First-principles data

compound, space group, case, theory, result
langasite-type TaGa₃Ba₃Si₂O₁₄, -, "temperature: 300, mass of: Ba, mass: 87.6", "Boltzmann equation in r2SCAN, with Ba's mass set to 87.6", "relative coherence contribution to the lattice thermal conductivity at 300 K (BTE, r2SCAN, one element's mass changed) 14.42 %; four-phonon contribution to the total scattering rate of heat-carrying phonons at 300 K with one element's mass modified (BTE, r2SCAN) 6.5 %; mean free path above which phonons carry half of the heat at 300 K (Boltzmann transport equation, r²SCAN, altered mass for one element) 42.4 nm; lattice thermal conductivity along the a axis at 300 K from the Boltzmann transport equation in r2SCAN with the atomic mass of one element changed 2.44 W/(m K); κ_L along b at 300 K (r2SCAN, phonon BTE, modified mass for one element) 2.44 W/(m K); c-axis lattice thermal conductivity at 300 K from the Boltzmann transport equation in r2SCAN with the atomic mass of one element altered 3.67 W/(m K)"
Y₅SbSe₄ (105), "Immm, No. 71", -, r2SCAN meta-GGA, γ_surf 0.5 J/m²
Zr₂YN₃ (103), "Immm, No. 71", -, r2SCAN meta-GGA, γ_surf 1.4 J/m²
Hf₇Sr₂O₁₆, "R-3, No. 148", -, r2SCAN meta-GGA, density 8.92 g cm⁻³; formation energy with respect to competing phases 4 meV/atom; cohesive energy of the solid 7.48 eV/atom